Simulation summary

NiB in Cmcm by r²SCAN -> ⟨q_Bader⟩(Ni) 0.27 e, ⟨q_Bader⟩(B) -0.27 e
Pd₈Al₁₇Si₄ in I4₁/a, #88 by r²SCAN -> ⟨q_Bader⟩(Pd) -3.05 e, ⟨q_Bader⟩(Al) 1.56 e, ⟨q_Bader⟩(Si) -0.53 e
HgNi₂TeO₆ in R3, #146 by r²SCAN+U -> ⟨q_Bader⟩(Hg) 1.13 e, ⟨q_Bader⟩(Ni) 1.35 e, ⟨q_Bader⟩(Te) 3.32 e, ⟨q_Bader⟩(O) -1.19 e
CoRhTeO₆ in P3̄1c, #163 by r²SCAN+U -> ⟨q_Bader⟩(Co) 1.53 e, ⟨q_Bader⟩(Rh) 1.62 e, ⟨q_Bader⟩(Te) 3.34 e, ⟨q_Bader⟩(O) -1.08 e
CrGeOS in Amm2, #38 by r²SCAN+rVV10 -> ⟨q_Bader⟩(Cr) 1.45 e, ⟨q_Bader⟩(Ge) 0.60 e, ⟨q_Bader⟩(O) -1.22 e, ⟨q_Bader⟩(S) -0.83 e
ordered Hg₀.₂₅Zn₀.₇₅S in Pmn2₁, #31 by r²SCAN -> ⟨q_Bader⟩(Hg) 0.60 e, ⟨q_Bader⟩(Zn) 0.97 e, ⟨q_Bader⟩(S) -0.88 e
Ru₄RhAl₅ in P4/mmm, #123 by r²SCAN -> ⟨q_Bader⟩(Ru) -2.11 e, ⟨q_Bader⟩(Rh) -1.92 e, ⟨q_Bader⟩(Al) 2.07 e
BaCe(CO3)2F in R-3m by r²SCAN+U -> ⟨q_Bader⟩(Ba) 1.72 e, ⟨q_Bader⟩(Ce) 2.29 e, ⟨q_Bader⟩(C) 2.36 e, ⟨q_Bader⟩(O) -1.32 e, ⟨q_Bader⟩(F) -0.82 e